Computed values

Within HSEsol, a free-standing 2D crystal of WSSe is found to have a calculated band gap of 2.4 eV.

Within DFT (PBEsol), HgMnTe2 (space group R3m) (remark: not the ground state; doubtful: the smearing may have much effect on the result) is found to have a magnetic moment of 1.2 μB/atom.

Within MACE-MPA-0 (machine-learned potential), Pt$_6$CuAl (space group P4/mmm, No. 123) is found to have a G$_{Hill}$ of 75.39 GPa, a Young's modulus (Voigt–Reuss–Hill average) of 202.8 GPa, a stiffness matrix element C11 of 276.6 GPa, a stiffness matrix element C12 of 183.2 GPa, a stiffness matrix element C13 of 189.1 GPa and a stiffness matrix element C33 of 286.2 GPa.

Within DFT (PBEsol), WMo$_3$ (space group Pmma, No. 51) (+3.6% uniaxial strain along [001]) is found to have a largest W–ligand distance in the first coordination shell of 2.780 Å and an avg. transverse strain ε$_T$ of -0.979 %.